{"formula": "cubic PtZn", "sg": "#221", "xc": "GGA-PBE", "density ρ [g/cm^3]": 14.83, "cohesive energy [eV atom⁻¹]": 3.83, "electronic density of states at the Fermi level N(EF) [per eV per atom]": 0.50}
{"formula": "orthorhombic Ni4BiSb3", "sg": "#25", "xc": "r²SCAN", "density ρ [g/cm^3]": 9.51, "energy relative to the most stable decomposition products [meV per atom]": 13, "cohesive energy [eV atom⁻¹]": 3.74, "electronic density of states at the Fermi level N(EF) [per eV per atom]": 0.50}
{"formula": "trigonal La3ThPO5", "sg": "#156", "xc": "GGA-PBE", "density ρ [g/cm^3]": 6.95, "energy relative to the most stable decomposition products [meV per atom]": 64, "cohesive energy [eV atom⁻¹]": 6.94}
{"formula": "RbKCuP", "sg": "P21/m", "xc": "r2SCAN+rVV10", "density ρ [g/cm^3]": 3.39, "energy relative to the most stable decomposition products [meV per atom]": 0, "cohesive energy [eV atom⁻¹]": 2.77}
{"formula": "LiAc2Ru", "sg": "Fm-3m", "xc": "r²SCAN", "density ρ [g/cm^3]": 8.61, "energy relative to the most stable decomposition products [meV per atom]": 144, "cohesive energy [eV atom⁻¹]": 3.74, "electronic density of states at the Fermi level N(EF) [per eV per atom]": 0.67}
{"formula": "PbSnO3", "sg": "R-3", "measured": "PbSnO3 (phase not stated): density = 8.1 g/cm³", "xc": "r2SCAN+rVV10", "density ρ [g/cm^3]": 7.58, "energy relative to the most stable decomposition products [meV per atom]": 31, "cohesive energy [eV atom⁻¹]": 4.69}
{"formula": "tetragonal tantalum oxyphosphate", "xc": "r²SCAN", "density ρ [g/cm^3]": 5.84, "energy relative to the most stable decomposition products [meV per atom]": 20, "cohesive energy [eV atom⁻¹]": 6.44}
{"formula": "tetragonal Cs3KCuCl5", "sg": "#99", "xc": "rev-vdW-DF2", "density ρ [g/cm^3]": 3.43}
{"formula": "hexagonal ZnSc2Ga2O7", "sg": "#186", "xc": "r²SCAN", "density ρ [g/cm^3]": 5.05, "energy relative to the most stable decomposition products [meV per atom]": 42, "cohesive energy [eV atom⁻¹]": 5.66}
{"formula": "monoclinic Rh3AsTe3", "sg": "#8", "case": "ISPIN = 1", "xc": "r²SCAN", "density ρ [g/cm^3]": 8.66, "cohesive energy [eV atom⁻¹]": 4.12, "electronic density of states at the Fermi level N(EF) [per eV per atom]": 0.477}
{"formula": "cadmium telluride", "measured": "density = 5.85 g/cm³ (300 K), cohesive energy = 99 kcal/mol, or 2.15 eV per atom", "xc": "GGA-PBE", "density ρ [g/cm^3]": 5.50, "cohesive energy [eV atom⁻¹]": 2.04}
{"formula": "tetragonal La2Sb", "sg": "#139", "measured": "density = 6.87 g/cm³ (298 K, X-ray density)", "xc": "GGA-PBE", "density ρ [g/cm^3]": 6.72, "energy relative to the most stable decomposition products [meV per atom]": -9, "cohesive energy [eV atom⁻¹]": 4.63, "electronic density of states at the Fermi level N(EF) [per eV per atom]": 1.47}